DFT results

ordered Sn0.2Ge0.8Se0.6Te0.4 (I4mm), +2% equibiaxial strain in (110), other strain components zero
functional: DFT (r2SCAN)
avg. NN distance rNN: 2.681 angstrom
shortest Ge–neighbor distance in the first coordination shell: 2.539 angstrom
maximum first-shell bond length around germanium: 3.493 angstrom

SrCd4O5 (C2/m), on the lattice of SrCa4O5
functional: DFT (PBEsol)
avg. NN distance rNN: 2.347 angstrom
mean distance d_avg of the 6 nearest atoms from the Cd site: 2.408 angstrom